First-principles data

Al–H bond cleavage in AlH(N(CH3)3)* to form Al(N(CH3)3)* and H* on Ru(0001) by optB88-vdW//rev-vdW-DF2 (remark: this method puts whole depositions too far uphill) → reaction energy for separately adsorbed reactants and products -0.02 eV